Calculated properties

HSE06 on r2SCAN geometries predicts that a Ga atom (bonded to 4 O; 2.90 Å from the defect) at interstitial H (charge +1; as a hydroxyl; nearest metals Ga at 2.4 Å, In at 2.7 Å, Ga at 2.8 Å, Zn at 2.9 Å and Ga at 2.9 Å) in amorphous InGaZnO4 of low density (5.53 g/cm³) (remark: such values missed their lab check; a learned potential made the glass) has a NQCC C_Q for Ga-71 of 24.3 MHz. LAK on r2SCAN geometries gives a Ga atom (bonded to 4 O; 3.80 Å from the defect) at an O vacancy holding two H (charge 0; as two H on metals; the missing O was bonded to 1 In, 1 Ga and 2 Zn; nearest metals Zn at 1.9 Å, Ga at 1.9 Å, Zn at 2.2 Å, In at 2.8 Å and Ga at 3.4 Å) in amorphous InGaZnO_x (In/Ga/Zn molar ratio 3/1/2) (remark: such values missed their lab check; a learned potential made the glass) a NQCC C_Q for Ga-71 of 11.2 MHz. HSE06 on r2SCAN geometries predicts that a Ga atom (bonded to 4 O; 3.88 Å from the defect) at interstitial H (charge -1; as H on metal; nearest metals Zn at 1.7 Å, In at 1.8 Å, Ga at 2.8 Å, In at 3.2 Å and Zn at 3.2 Å) in amorphous InGaZnO_x (In/Ga/Zn molar ratio 1/3/2) (remark: such values missed their lab check; a learned potential made the glass; the structure isn't a minimum in HSE06; usually not the lowest form at this charge) has a NQCC C_Q for Ga-71 of 17.7 MHz. HSE06 on r2SCAN geometries gives a Ga atom (bonded to 4 O; 3.84 Å from the defect) at an O vacancy holding one H (charge -1; as H on metal; the missing O was bonded to 3 Ga; nearest metals Ga at 1.8 Å, Ga at 1.9 Å, Ga at 2.4 Å, Ga at 3.3 Å and Ga at 3.6 Å) in amorphous Ga2O3 (remark: such values missed their lab check; a learned potential made the glass; metals trap two of the electrons, and in HSE06 such forms are almost never as stable as charge +1) a NQCC C_Q for Ga-71 of 9.4 MHz.